formula & space group & case & method & remark & result & lab value \\
\hline
D019 Fe$_{3}$Ga & P6$_{3}$/mmc, hexagonal & (10$\bar{1}$0) surface, 4.4 Å film & r2SCAN & - & WF 4.73 eV & - \\
rhombohedral InGa$_{4}$Al$_{2}$As$_{7}$ & R3m, rhombohedral & neutral As vacancy (site 3 of 7), 42-atom cell & PBE0 & doubtful & net magnetic moment of the simulation cell (spin only) 0.500 μB; maximum site-projected spin moment 0.056 μB & - \\
InAuAs2 & C2/m & (010) surface, 3.7 Å film & HSE06 & - & ionization potential 4.72 eV & - \\
In2Ga3As3Sb2 & Cm & - & PET-OMat-S (machine-learned potential) & - & θ$_{D}$ from the mean sound velocity 246.1 K & - \\
tetragonal Sr$_{6}$MgAg & I4/mmm, tetragonal & (100) surface, 8.6 Å film & r2SCAN & - & WF 2.65 eV & - \\
rhombohedral SrNiSi$_{2}$ & R3m, rhombohedral & (11$\bar{2}$0) surface, 3.9 Å film & mBEEF & - & WF 3.50 eV & - \\
trigonal CaMg$_{2}$PBi & P3m1, trigonal & (11$\bar{2}$0) surface, 4.5 Å film & HSE06 & - & calculated smallest direct gap 1.804 eV & - \\
tetragonal Th$_{2}$Pd$_{2}$In & P4/mbm, tetragonal & (100) surface, 3.9 Å film & r2SCAN+D3(BJ)-ATM+SOC & - & density of electronic states g(E) within roughly 0.2 eV on either side of the Fermi level 1.146 states/eV per atom & - \\
tetragonal ZrTiNbN$_{3}$ & I4mm, tetragonal & (110) surface, 4.4 Å film & r2SCAN & - & density of electronic states g(E) within roughly 0.2 eV on either side of the Fermi level 0.533 states/eV per atom & - \\
Hf12Al3Sn & P4/mmm & neutral Sn-on-Al antisite (site 1 of 2), 32-atom cell, from the pure elements & PBEsol & - & defect formation energy -0.10 eV & - \\
pyrite CuS$_{2}$ & - & - & r2SCAN & - & a 5.783 Å & a = 5.79 Å (cubic, synthesised at high pressure) \\
tetragonal Rb$_{2}$LiDyBr$_{6}$ & P4/mmm, tetragonal & - & r2SCAN & - & magnetization M 0.50 μB/atom & - \\
Ag2HgBr4 & I-4 & - & SCAN+rVV10 & - & electron effective mass m* 0.26 m0 & - \\
rhombohedral Pt$_{3}$Zn$_{2}$ & R$\bar{3}$m, rhombohedral & - & PBEsol & - & density of electronic states g(E) within roughly 0.2 eV on either side of the Fermi level 0.525 states/eV per atom; arithmetic mean of the Voigt and Reuss shear moduli 66.07 GPa; isotropic Young's modulus in the Voigt–Reuss–Hill (VRH) scheme 179.8 GPa; elastic modulus C$_{11}$ 310.2 GPa; elastic modulus C$_{12}$ 156.5 GPa; elastic modulus C$_{13}$ 166.6 GPa & - \\
tetragonal Ba$_{3}$Ti$_{2}$S$_{7}$ & I4/mmm, tetragonal & - & HSE06 & - & calculated largest spacing between adjacent energy levels near the Fermi level 0.615 eV; calculated energy gap between occupied and unoccupied states 0.615 eV & - \\
TiTa5Pt2 & P-4m2 & - & PBEsol & - & density of electronic states g(E) within roughly 0.4 eV on either side of the Fermi level 0.810 states/eV per atom; arithmetic mean of the Voigt and Reuss shear moduli 112.8 GPa; isotropic Young's modulus in the Voigt–Reuss–Hill (VRH) scheme 291.7 GPa; elastic modulus C$_{11}$ 461.4 GPa; elastic modulus C$_{12}$ 125.5 GPa; elastic modulus C$_{13}$ 123.4 GPa & - \\
orthorhombic CrRh$_{2}$ & Cmcm, orthorhombic & (010) surface, 20.5 Å film & HSE12s & doubtful: it includes the strain energy of another functional's geometry & surface energy 2.83 J/m^2 & - \\
Ta2Nb2CN & P3m1 & (11-20) surface, 4.7 Å film & HISS & - & calculated bandgap energy 0.00 eV & - \\
Ca2Mg4Zn & R-3m & (0001) surface, 7.4 Å film & HSEsol & doubtful & WF 3.67 eV & - \\
hexagonal MoNi$_{7}$ & P$\bar{6}$m2, hexagonal & neutral Ni vacancy (site 1 of 3), 24-atom cell & optB86b-vdW & - & density of electronic states g(E) within roughly 0.4 eV on either side of the Fermi level 1.389 states/eV per atom & - \\
triclinic Pt$_{3}$Pd$_{7}$ & P$\bar{1}$, triclinic & - & HISS & - & density of electronic states g(E) within roughly 0.4 eV on either side of the Fermi level 1.046 states/eV per atom & - \\
TaCo2Al & Fm-3m & V substituting for Co, 1 in 16 & PBEsol & doubtful & substitution energy 1.05 eV & - \\
monoclinic PdGeS$_{2}$Te & C2/m, monoclinic & - & vdW-DF-cx & - & atomic volume 23.4 Å³/atom & - \\
In3Al2As4Sb & Imm2 & (010) surface, 6.4 Å film & HSE06 & - & ionization potential 5.04 eV & - \\